First-principles data

Task: estimate the LDA result for NiAs-type chromium antimonide (P63/mmc, #194) (spin-unpolarized) (remark: doubtful: it includes the strain energy of another functional's geometry).
Answer: energy referenced to the state obtained from a ferromagnetic (FM) initial guess 26.29 meV per Cr atom

Task: estimate the r2SCAN result for trigonal ZnCd2SeTe2 (P3m1, #156) (remark: without LO-TO splitting).
Answer: highest phonon wavenumber at q = 0 (without LO–TO splitting) 190 cm^-1

Q: What does PBE give for orthorhombic WNb2TaC4 (Pmm2, #25) ((001) biaxial strain, ε = +4.5%)?
A: The electronic density of states near the Fermi level (within about 0.2 eV) is 0.702 states/eV per atom.

Task: estimate the PBE result for tetragonal Y6AlC2Pb (P4/mmm, #123) ((001) biaxial strain, ε = -1%).
Answer: D(E_F) 0.302 states/eV per atom

Task: estimate the optB88-vdW result for orthorhombic Fe2Mn2N (Cmmm, #65) (-2.25% uniaxial strain parallel to [001]).
Answer: electronic density of states near the Fermi level (within about 0.2 eV) 1.239 states/eV per atom, spin polarization P close to the Fermi level 24.14 % and largest atomic spin magnetic moment 1.882 μB

Q: What does PBEsol give for monoclinic Cu3MgO4 (Cm, #8) (at 5 GPa)?
A: The mean atomic volume is 11.0 Å³/atom.

Task: estimate the PBEsol result for CdHgPBr (Pmm2).
Answer: mean atomic volume 29.1 Å³/atom

Task: estimate the PBEsol result for rhombohedral SbFeSe3 (R3, #146) (-1.6% uniaxial strain parallel to [11-20]).
Answer: largest atomic spin magnetic moment 2.639 μB, ΔE vs. the undeformed cell 0.834 meV atom⁻¹ and axial stress under uniaxial loading (tensile positive) -0.732 GPa